[DFT (r2SCAN)] Ba2Ag (I4/mmm), (110) surface, 11.5 Å film: γ_surf = 0.40 J/m^2
[hybrid DFT (HSE06)] Cs2SrZn2Se4(0 1 0) (C2/m), film 6.3 angstroms in thickness: γ_surf = 0.46 J/m^2
[DFT (LDA)] Ba2AuCu(11-20) (R3m), film 9.1 angstroms in thickness: γ_surf = 0.86 J/m^2
[hybrid DFT (HSE06)] Ag2CuAl4(0 1 0) (Imm2), film 9.6 angstroms in thickness (remark: doubtful: it includes the strain energy of another functional's geometry): γ_surf = 1.00 J/m^2